Calculated properties

rev-vdW-DF2//r2SCAN+rVV10 gives CH3 on Si(100)-(2×1) bearing an OH–H pair on every dimer in the same-side (non-alternating) arrangement along the row (coverage 0.85 per nm², reacted: CH4 (with H from the surface, unbound)) (remark: not checked against measurements; other products may be lower) a reactive adsorption energy from the gas (negative if exothermic) of -1.48 eV.